Calculated properties

Ag$_2$CuSn (Pmn2$_1$, no. 31), (100) surface, 9.5 Å slab / DFT-PBE / mean distance to the closest neighbouring atom 2.819 angstrom / z$_{max}$ − z$_{min}$ of the slab's atomic positions 7.259 angstrom / separation of the closest pair of atoms 2.716 angstrom
ordered Zr$_{0.5}$Hf$_{0.5}$O$_2$ (P$\bar{4}$m2, no. 115), indium-for-hafnium substitution (In$_\text{Hf}$), 1 of 4 replaced / DFT-PBEsol (remark: doubtful) / total spin moment m$_s$ of the cell 0.392 μB / largest local spin magnetic moment μ$_{spin}$ 0.028 μB
ordered InP$_{0.5}$As$_{0.5}$ (Cm, no. 8), selenium-for-phosphorus substitution (Se$_\text{P}$), 11.1% selenium-substituted, -1.5% equibiaxial strain in (10$\bar{1}$0) ∥ cubic {211} / DFT-PBEsol / lattice parameter a 7.506 angstrom / length of lattice vector b 4.167 angstrom / c-axis length 7.279 angstrom / average distance from the dopant site to its 4 nearest neighbors 2.723 angstrom / relative change in volume per atom 1.339 %
NbPSe (Immm), (001) surface, 18.6 Å film / DFT-PBEsol / workfunction 4.98 eV
YAlGe (Cmcm, no. 63), (010) surface, 15.5 Å slab / DFT-PBE (remark: doubtful: it includes the strain energy of another functional's geometry) / surface energy γ 1.24 J/m²
MoSeTe (Pmn2$_1$, no. 31), 2D sheet, 1L / rVV10 / formation energy per atom -0.24 eV atom⁻¹
Si$_{12}$CN$_{15}$ (P$\bar{6}$, no. 174) / DFT-PBEsol / lattice parameter a 7.690 angstrom / c-axis length 5.811 angstrom
VW (Cmmm, no. 65), (100) surface, 9.3 Å slab / DFT-PBE / surface energy γ 3.53 J/m²
VIr$_3$ (I4/mmm, no. 139), (100) surface, 9.5 Å slab / PBE+rVV10L / DOS within ~0.2 eV of E$_F$ 1.054 states/eV per atom
4H-Ge (P63/mmc), (0001) surface, 20.0 Å film, hydrogen-capped / DFT-PBE / workfunction 4.32 eV
GeSi$_5$ (P3m1, no. 156), neutral germanium vacancy defect (Vac$_\text{Ge}$), supercell size: 24 atoms / DFT-HSE06 (remark: doubtful: the step to a band edge, which was taken from another method's bands, may not hold here) / calculated energy of the lowest unoccupied state relative to the highest occupied state 0.000 eV
In$_6$P$_3$SbAs$_2$ (P31m, no. 157) / DFT-PBEsol / D$_{calc}$ 5.260 g/cm³ / mean distance to the closest neighbouring atom 2.589 angstrom / lattice parameter a 7.392 angstrom / c-axis length 7.027 angstrom / average bond length from As to its 4 closest atoms 2.612 angstrom / average bond length from Sb to its 4 closest atoms 2.776 angstrom
ordered Ta$_{0.5}$Nb$_{0.5}$Al$_3$ (P4/mmm, no. 123) / revPBE / DOS within ~0.4 eV of E$_F$ 0.156 states/eV per atom
PbSnSeTe (R3m), (11-20) surface, 6.6 Å film / DFT-PBEsol / surface energy γ 0.45 J/m²
Ta$_2$O$_5$ (Cmmm, no. 65), nitrogen-for-oxygen substitution (N$_\text{O}$) (site 3 of 3), dopant: N, 20% / DFT-PBE / total spin moment m$_s$ of the cell 1 μB / largest local spin magnetic moment μ$_{spin}$ 0.768 μB
Ta$_3$MoO$_6$ (R3, no. 146) / WC (remark: doubtful: it includes the strain energy of another functional's geometry) / formation energy per atom -2.09 eV atom⁻¹